Task: estimate the rev-vdW-DF2 result for Ir(C2H4)2Cp adsorbed on Ir(211) precovered with 7.7 CO per nm² (supercell area of 1.82 nm²) (remark: this method missed its lab check on clean surfaces).
Answer: formation energy (against Ir(C2H4)2Cp(g)) -1.72 eV